Calculated properties

6H-Ba₃O₉SrTa₂ by r2SCAN => theoretical largest gap near EF 4.671 eV, theoretical E_gap (HOMO-LUMO) 4.671 eV
Mo₂S₁₀Ta₂W, V_S⁰ (next to 3 Mo) in a sheet, simulation box of 30 atoms by r2SCAN => height difference Δz between the highest and lowest atoms 3.210 angstrom, average displacement of first-nearest-neighbor atoms away from the defect site -0.010 angstrom, largest displacement of a host atom 0.116 angstrom
YbIr2 (space group Fd-3m) by PBEsol (remark: doubtful: two programs disagree under PBEsol) => DOS within ~0.4 eV of EF 4.447 states/eV per atom
tetragonal IrW (space group P4/mmm), (110) surface, 11.7 Å thick film by LDA => WF 5.04 eV
rhombohedral BaGeRhSr (space group R3m), (112̄0) surface, 8.6 Å thick film by HSEsol+SOC => DOS within ~0.2 eV of EF 0.498 states/eV per atom
Nb3CN2 (space group Immm), (001) surface, 4.7 Å film by r2SCAN => DOS within ~0.2 eV of EF 0.474 states/eV per atom
MgSnO2 (space group Ama2), (100) surface, 14.5 Å film by HISS (remark: doubtful: it includes the strain energy of another functional's geometry) => surface energy σ 0.67 J/m^2
Sn3Ge2Se10 (space group P-3m1) by OFR2 => DOS within ~0.4 eV of EF 0.292 states/eV per atom